Computed values

1. Ba₃Ge₆O₁₂N₂ (space group P3̄): r2SCAN nearest neighbours (Ge–O) 1.70 Å, nearest neighbours (Ge–N) 1.84 Å, nearest neighbours (Ba–O) 2.81 Å
2. CaLaMnSnO₆ (space group P1): r²SCAN+U nearest neighbours (Mn–O) 1.93 Å, nearest neighbours (Sn–O) 2.02 Å, nearest neighbours (Ca–O) 2.35 Å, nearest neighbours (La–O) 2.38 Å
3. Sr₆NiRu₂O₁₂ (space group C2/m): r²SCAN+U nearest neighbours (Ru–O) 1.88 Å, nearest neighbours (Ni–O) 2.01 Å, nearest neighbours (Sr–O) 2.39 Å
4. ScO₂ (space group C2/m): r2SCAN nearest neighbours (O–O) 1.45 Å, nearest neighbours (Sc–O) 2.11 Å
5. Ba₂YAuO₆ (space group Fm3̄m): r2SCAN nearest neighbours (Au–O) 2.00 Å, nearest neighbours (Y–O) 2.20 Å, nearest neighbours (Ba–O) 2.97 Å
6. YAlTiO₅ (space group Pbam): r2SCAN nearest neighbours (Ti–O) 1.78 Å, nearest neighbours (Al–O) 1.87 Å, nearest neighbours (Y–O) 2.28 Å
7. HgCdO₂ (space group C2/m): r2SCAN nearest neighbours (Hg–O) 1.98 Å, nearest neighbours (Cd–O) 2.31 Å
8. Zr₅Ge₄ (space group P4₁2₁2): r2SCAN nearest neighbours (Zr–Ge) 2.66 Å, nearest neighbours (Ge–Ge) 2.71 Å
9. brownmillerite Ca₂Cr₂O₅: r²SCAN+U nearest neighbours (Cr–O) 1.87 Å, nearest neighbours (Ca–O) 2.37 Å
10. MgFeCr4O8 (space group Cm): r²SCAN+U nearest neighbours (Mg–O) 1.97 Å, nearest neighbours (Cr–O) 1.99 Å, nearest neighbours (Fe–O) 1.99 Å
11. MgZn7O8 (space group Cm): r2SCAN nearest neighbours (Mg–O) 1.96 Å, nearest neighbours (Zn–O) 1.97 Å
12. Cu₅As₂ (space group Ibam): r2SCAN nearest neighbours (Cu–As) 2.47 Å
13. CoMo₂S₄ (space group C2/c): r2SCAN nearest neighbours (Co–S) 2.35 Å, nearest neighbours (Mo–S) 2.35 Å
14. RbBiO₂ (space group C2/c): r2SCAN nearest neighbours (Bi–O) 2.08 Å, nearest neighbours (Rb–O) 2.85 Å
15. CsSmCdTe₃ (space group Cmcm): r²SCAN+rVV10 nearest neighbours (Cd–Te) 2.80 Å, nearest neighbours (Sm–Te) 3.16 Å, nearest neighbours (Cs–Te) 3.81 Å
16. InNb₃O₉ (space group P2₁): r2SCAN nearest neighbours (Nb–O) 1.79 Å, nearest neighbours (In–O) 2.14 Å
17. BaSrZr2O6 (space group Cmmm): r2SCAN nearest neighbours (Zr–O) 2.09 Å, nearest neighbours (Sr–O) 2.73 Å, nearest neighbours (Ba–O) 2.77 Å
18. HfS2 (space group Fd-3m): r2SCAN nearest neighbours (Hf–S) 2.55 Å
19. NdSF (space group P4/nmm): r2SCAN nearest neighbours (Nd–F) 2.53 Å, nearest neighbours (Nd–S) 2.92 Å
20. Ba₂Ag(PO₄)₂ (space group C2/m): r2SCAN nearest neighbours (P–O) 1.52 Å, nearest neighbours (Ag–O) 2.13 Å, nearest neighbours (Ba–O) 2.67 Å
21. K₂UO₄ (space group I4/mmm): r2SCAN nearest neighbours (U–O) 1.93 Å, nearest neighbours (K–O) 2.68 Å
22. SmRuAsO (space group P4/nmm): r2SCAN nearest neighbours (Sm–O) 2.31 Å, nearest neighbours (Ru–As) 2.42 Å
23. Ca2MgN2 (space group P21/c): r2SCAN nearest neighbours (Mg–N) 2.12 Å, nearest neighbours (Ca–N) 2.38 Å
24. Cs2NaUCl6 (space group Fm-3m): r²SCAN+U nearest neighbours (Na–Cl) 2.74 Å, nearest neighbours (U–Cl) 2.75 Å, nearest neighbours (Cs–Cl) 3.88 Å
25. Cu₂AuPS₄ (space group I4̄2m): r2SCAN nearest neighbours (P–S) 2.09 Å, nearest neighbours (Cu–S) 2.29 Å, nearest neighbours (Au–S) 2.50 Å
26. Hf₃GeO₈ (space group P4̄3m): r2SCAN nearest neighbours (Ge–O) 1.78 Å, nearest neighbours (Hf–O) 2.08 Å
27. yavapaiite-type BaTi(PO₄)₂: r2SCAN nearest neighbours (P–O) 1.51 Å, nearest neighbours (Ti–O) 1.89 Å, nearest neighbours (Ba–O) 2.81 Å
28. Ca₂VO₄Cl (space group Pbcm): r2SCAN nearest neighbours (V–O) 1.70 Å, nearest neighbours (Ca–O) 2.34 Å, nearest neighbours (Ca–Cl) 2.83 Å
29. PuI3 (space group Cmcm): r²SCAN+rVV10 nearest neighbours (Pu–I) 3.12 Å
30. Ti₄ON₃ (space group Pm3̄m): r2SCAN nearest neighbours (Ti–N) 2.12 Å, nearest neighbours (Ti–O) 2.12 Å
31. ramsdellite-type TiO₂: r2SCAN nearest neighbours (Ti–O) 1.87 Å
32. Ba₂RuOF₆ (space group Cc): r2SCAN nearest neighbours (Ru–O) 1.82 Å, nearest neighbours (Ru–F) 1.98 Å, nearest neighbours (Ba–F) 2.61 Å